{"formula": "surface reaction HN(CH3)2_ads → N(CH3)2_ads + H_ads on NiSi(111), Ni/Si termination", "xc": "harmonic transition-state theory on optB88-vdW//rev-vdW-DF2", "remark": "the same calculation in rev-vdW-DF2 missed its lab check on barriers", "log10 of the forward rate constant in s⁻¹ (200 °C)": 6.5, "log10 of the forward rate constant in s⁻¹ (300 °C)": 7.7, "log10 of the forward rate constant in s⁻¹ (400 °C)": 8.5, "log10 of the backward rate constant in s⁻¹ (300 °C, per site at unit coverages)": 2.2, "log10 of the reaction probability per collision from the gas (300 °C)": 0.0}